Relaxed structures from a DFT study of these cases:
- interstitial Ti in NiSi2 (Fm-3m)
- Ti on Ni's site in NiSi2 (Fm-3m)
- Ti on Si's site in NiSi2 (Fm-3m)
- interstitial Ti next to a vacancy of Ni in NiSi2 (Fm-3m)

They can include metastable forms and reference structures, such as a clean host or a free molecule. Learned potentials proposed many of the starting structures, and made any amorphous part.

A periodic cell (Ni63Si128Ti), relaxed in r2SCAN:
192
Lattice="0 10.7726 10.7726 10.7726 0 10.7726 10.7726 10.7726 0" pbc="T T T"
Ni 5.369 5.37 0
Si 1.267 1.289 1.289
Si 4.023 4.027 1.345
Si 6.723 6.711 1.354
Si 9.529 9.356 1.416
Ni 0.036 2.738 2.738
Ni 5.379 2.691 2.691
Ni 2.698 5.39 2.696
Ni 8.08 5.379 2.7
Ni 5.367 8.05 2.723
Ni 13.442 10.773 2.679
Ni 8.077 10.773 2.787
Si 4.023 1.345 4.027
Si 4.041 4.039 4.039
Si 6.728 4.038 4.038
Si 6.736 6.724 4.049
Si 12.128 9.422 4.048
Si 12.128 12.123 4.048
Si 1.368 4.055 4.055
Si 4.033 6.722 4.051
Si 9.424 6.721 4.052
Si 6.723 9.419 4.062
Si 9.439 9.412 4.054
Si 9.439 12.134 4.054
Ni 5.369 0 5.37
Ni 2.698 2.696 5.39
Ni 8.08 2.7 5.379
Ni 0.007 5.386 5.386
Ni 5.385 5.386 5.386
Ni 2.698 8.077 5.383
Ni 8.08 8.072 5.394
Ni 5.369 10.773 5.403
Ni 10.779 10.773 5.4
Ni 8.08 13.473 5.394
Si 6.723 1.354 6.711
Si 6.736 4.049 6.724
Si 4.033 4.051 6.722
Si 9.424 4.052 6.721
Si 1.368 6.718 6.718
Si 4.041 6.734 6.734
Si 6.728 6.734 6.734
Si 9.431 6.732 6.732
Si 12.123 6.734 6.734
Si 4.023 9.427 6.745
Si 6.73 9.425 6.736
Si 9.428 9.425 6.734
Si 12.126 9.426 6.732
Si 14.811 9.424 6.725
Si 6.73 12.12 6.736
Si 9.428 12.12 6.734
Si 12.126 12.12 6.732
Si 14.811 12.121 6.725
Si 9.431 14.813 6.732
Si 12.123 14.812 6.734
Ni 5.367 2.723 8.05
Ni 0.036 8.034 8.034
Ni 2.698 5.383 8.077
Ni 8.08 5.394 8.072
Ni 5.379 8.082 8.082
Ni 10.779 8.078 8.078
Ni 8.079 10.773 8.077
Ni 13.472 10.773 8.076
Ni 10.779 13.467 8.078
Ni 8.08 16.151 8.072
Si 9.529 1.416 9.356
Si 12.128 4.048 9.422
Si 6.723 4.062 9.419
Si 9.439 4.054 9.412
Si 4.023 6.745 9.427
Si 6.73 6.736 9.425
Si 9.428 6.734 9.425
Si 12.126 6.732 9.426
Si 14.811 6.725 9.424
Si 4.024 9.428 9.428
Si 6.728 9.427 9.427
Si 9.428 9.425 9.425
Si 12.126 9.426 9.426
Si 14.816 9.419 9.419
Si 17.454 9.352 9.352
Si 4.024 12.117 9.428
Si 6.728 12.118 9.427
Si 9.428 12.12 9.425
Si 12.126 12.12 9.426
Si 14.816 12.126 9.419
Si 17.454 12.193 9.352
Si 6.73 14.809 9.425
Si 9.428 14.811 9.425
Si 12.126 14.813 9.426
Si 14.811 14.82 9.424
Si 9.439 17.492 9.412
Si 12.128 17.497 9.422
Si 1.267 9.483 9.483
Ni 13.442 2.679 10.773
Ni 8.077 2.787 10.773
Ni 5.369 5.403 10.773
Ni 10.779 5.4 10.773
Ni 8.079 8.077 10.773
Ni 13.472 8.076 10.773
Ni 5.385 10.773 10.773
Ni 10.779 10.773 10.773
Ni 16.114 10.773 10.773
Ti 18.915 10.773 10.773
Ni 8.079 13.468 10.773
Ni 13.472 13.469 10.773
Ni 10.779 16.146 10.773
Ni 8.077 18.759 10.773
Ni 13.442 18.867 10.773
Si 12.128 4.048 12.123
Si 9.439 4.054 12.134
Si 6.73 6.736 12.12
Si 9.428 6.734 12.12
Si 12.126 6.732 12.12
Si 14.811 6.725 12.121
Si 4.024 9.428 12.117
Si 6.728 9.427 12.118
Si 9.428 9.425 12.12
Si 12.126 9.426 12.12
Si 14.816 9.419 12.126
Si 4.024 12.117 12.117
Si 6.728 12.118 12.118
Si 9.428 12.12 12.12
Si 12.126 12.12 12.12
Si 14.816 12.126 12.126
Si 6.73 14.809 12.12
Si 9.428 14.811 12.12
Si 12.126 14.813 12.12
Si 14.811 14.82 12.121
Si 17.496 14.834 12.127
Si 9.439 17.492 12.134
Si 12.128 17.497 12.123
Si 14.796 17.518 12.118
Si 12.04 20.256 12.062
Si 17.454 9.352 12.193
Si 17.454 12.193 12.193
Si 20.302 12.189 12.189
Ni 8.08 5.394 13.473
Ni 10.779 8.078 13.467
Ni 8.079 10.773 13.468
Ni 13.472 10.773 13.469
Ni 10.779 13.467 13.467
Ni 16.139 13.495 13.495
Ni 13.471 16.156 13.468
Ni 10.809 18.807 13.511
Ni 16.152 18.854 13.464
Si 9.431 6.732 14.813
Si 12.123 6.734 14.812
Si 6.73 9.425 14.809
Si 9.428 9.425 14.811
Si 12.126 9.426 14.813
Si 14.811 9.424 14.82
Si 6.73 12.12 14.809
Si 9.428 12.12 14.811
Si 12.126 12.12 14.813
Si 14.811 12.121 14.82
Si 17.496 12.127 14.834
Si 9.431 14.813 14.813
Si 12.123 14.812 14.812
Si 14.806 14.824 14.824
Si 17.509 14.821 14.821
Si 20.197 14.824 14.824
Si 12.141 17.491 14.827
Si 14.814 17.507 14.811
Si 17.501 17.507 14.811
Si 14.796 20.2 14.8
Ni 10.779 10.773 16.146
Ni 8.08 8.072 16.151
Ni 13.471 13.468 16.156
Ni 10.779 16.159 16.159
Ni 16.158 16.159 16.159
Ni 13.471 18.85 16.162
Si 9.439 9.412 17.492
Si 12.128 9.422 17.497
Si 9.439 12.134 17.492
Si 12.128 12.123 17.497
Si 14.796 12.118 17.518
Si 12.141 14.827 17.491
Si 14.814 14.811 17.507
Si 17.501 14.811 17.507
Si 14.806 17.494 17.494
Si 17.509 17.497 17.497
Si 20.197 17.493 17.493
Si 17.496 20.191 17.484
Ni 8.077 10.773 18.759
Ni 10.809 13.511 18.807
Ni 13.471 16.162 18.85
Ni 16.139 18.822 18.822
Ni 13.442 10.773 18.867
Ni 16.152 13.464 18.854
Si 20.302 20.129 20.129
Si 14.796 14.8 20.2
Si 17.496 17.484 20.191
Si 12.04 12.062 20.256
